First-principles data

1. ordered Sc0.5In0.5N, thin (010)-oriented layer, around 9 angstroms thick, outermost scandium swapped out for yttrium: HSE06 IP 4.01 eV
2. CaH2O2 (P-3m1), 2D sheet, 1 monolayer: r2SCAN+D3(BJ) IP 5.21 eV
3. ordered MoSe1.75S0.25, neutral vacancy on the Mo sublattice (V_Mo) (next to 6 Se) in a sheet, 36-atom simulation cell: HSE06 (remark: doubtful) IP 5.26 eV
4. AlGaMgO4 (R3m), (11-20) surface plane, 7.9 Å slab: SCAN IP 6.08 eV